When a free-standing 2D crystal of AlGa₅Se₃S₃ is calculated with DFT-r2SCAN (remark: doubtful: the cell and its end members may not have kept one structure), the mixing enthalpy ΔH_mix with respect to Al₂SeS and Ga₂SeS in the same 2D structure is 2.893 meV atom⁻¹.

We ran DFT-HSE06 on a sheet of AlGaSeS (remark: doubtful: it includes the strain energy of another functional's geometry) and found that its mixing enthalpy ΔH_mix with respect to Al₂SeS and Ga₂SeS in the same 2D structure is -23.22 meV atom⁻¹.